wurtzite AlN, (O$_{N}$ + O$_{N}$) complex, charge +1, spin 1/2, about Cs symmetry, nucleus: Al with 4 N at 1.88 to 1.90 Å, 3.12 Å from the atom with the most spin by HSE (remark: this charge is never the stable one; the isotropic part lacks core polarization) -> a$_{iso}$(²⁷Al) 25.2 MHz, ²⁷Al dipolar hyperfine coupling b (A$_{∥}$ = a$_{iso}$ + 2b) 1.51 MHz